Calculated properties

* gaseous RhCl3, name: rhodium trichloride: G0W0@ωB97X-D3(BJ)//ωB97X-D3(BJ) (remark: not checked against measurements; a ground state's spin is unsure) binding energy of occupied level 1 (counted from the highest, with levels of like energy grouped) 10.3 eV, binding energy of occupied level 2 (counted from the highest, with levels of like energy grouped) 10.5 eV, binding energy of occupied level 3 (counted from the highest, with levels of like energy grouped) 11.6 eV, binding energy of occupied level 4 (counted from the highest, with levels of like energy grouped) 12.2 eV, binding energy of occupied level 5 (counted from the highest, with levels of like energy grouped) 13.2 eV, binding energy of occupied level 6 (counted from the highest, with levels of like energy grouped) 13.9 eV
* gaseous Mo(EtCp)(NO), name: (ethylcyclopentadienyl)(nitrosyl)molybdenum: G0W0@ωB97X-D3(BJ)//ωB97X-D3(BJ) (remark: not checked against measurements; a ground state's spin is unsure) binding energy of occupied level 1 (counted from the highest, with levels of like energy grouped) 6.5 eV, binding energy of occupied level 2 (counted from the highest, with levels of like energy grouped) 7.2 eV, binding energy of occupied level 3 (counted from the highest, with levels of like energy grouped) 7.6 eV, binding energy of occupied level 4 (counted from the highest, with levels of like energy grouped) 7.7 eV, binding energy of occupied level 5 (counted from the highest, with levels of like energy grouped) 7.9 eV, binding energy of occupied level 6 (counted from the highest, with levels of like energy grouped) 9.2 eV
* gaseous Zn(OH)(Me-amd), name: (N,N'-dimethylacetamidinato)(hydroxo)zinc: G0W0@ωB97X-D3(BJ)//ωB97X-D3(BJ) binding energy of occupied level 1 (counted from the highest, with levels of like energy grouped) 8.1 eV
* gaseous SbCl2(OSiMe3), name: dichloro(trimethylsiloxo)antimony: G0W0@ωB97X-D3(BJ)//ωB97X-D3(BJ) binding energy of occupied level 1 (counted from the highest, with levels of like energy grouped) 10.5 eV